formula, space group, system, method, remark, ω_max(Γ) [cm⁻¹], experiment
weberite-type La₃O₇Ta, -, -3% axial strain in the [010] direction, GGA-PBEsol, without LO-TO splitting, 833, -
RbS₂Tl, P-6m2, -, PET-OMat-S (machine-learned potential), without LO-TO splitting, 468, -
HfRhPtGa, I-4m2, -, PET-OMat-S (machine-learned potential), without LO-TO splitting, 187, -
hexagonal GaS, -, "+3% [11-20] uniaxial strain, lateral dimensions fixed", optB88-vdW, without LO-TO splitting, 346, "unstrained GaS (β, P63/mmc): highest zone-centre phonon = 357.6 cm⁻¹ (298 K, A1g mode, Raman)"
CsCl-type AuMg, -, (001) plane strained biaxially by +1.5%, HSE, "doubtful: the k-mesh, or the interpolation on it, may be too coarse; without LO-TO splitting", 190, -
GaPdPt₂, P4/mmm, -, GGA-PBEsol, without LO-TO splitting, 224, -
Ag₃BaLa₂, P4/mmm, -, HSE, without LO-TO splitting, 100, -
GeZr, Cmcm, (001) plane strained biaxially by +3%, PET-OMAD-S (machine-learned potential), without LO-TO splitting, 241, -
Bi₂F₈Mg, C2/m, -, r²SCAN, without LO-TO splitting, 530, -
CuInSb, P2₁/m, -, GGA-PBEsol, without LO-TO splitting, 194, -
BaMgO₆SrW, F-43m, external pressure of 2.5 GPa, GGA-PBEsol, without LO-TO splitting, 847, -
Bi₆CaIn₃Sr₂, C2/m, "[001], [010] shear strain component = +3%", GGA-PBEsol, without LO-TO splitting, 152, -
AlTaTi, P6₃/mmc, -, GGA-PBEsol, without LO-TO splitting, 357, -
Ag₂Se₃Si, C2/c, -, PET-OMat-S (machine-learned potential), without LO-TO splitting, 409, -
AlGaN₄Sc₂, Pmmm, -, r²SCAN, without LO-TO splitting, 719, -
wolframite-type MgMoO₄, -, external pressure of 4 GPa, r2SCAN+D3(BJ), without LO-TO splitting, 925, -
rock-salt CTi, -, -, PET-MAD-S 1.6 (machine-learned potential), without LO-TO splitting, 468, -
Ba₆Ca₃MgSr₂, Imm2, +0.75% axial strain in the [100] direction, GGA-PBEsol, without LO-TO splitting, 129, -
Li2In2S3Se, C2, -, r²SCAN, without LO-TO splitting, 368, -
Li4CdN2, R-3m, -, PET-OMat-S (machine-learned potential), without LO-TO splitting, 609, -
AlPtTi, P6₃/mmc, +1.2% axial strain in the [11-20] direction, r²SCAN, without LO-TO splitting, 342, -
NaO₂Y, P6₃/mmc, "+2% [11-20] uniaxial strain, lateral dimensions fixed", r²SCAN, without LO-TO splitting, 523, -
Ca₄Po₃Te, Pm-3m, (001) plane strained biaxially by +3.6%, r²SCAN, without LO-TO splitting, 170, -
AlGa₃N₂P₂, Cm, +1.5% axial strain in the [010] direction, r²SCAN, without LO-TO splitting, 573, -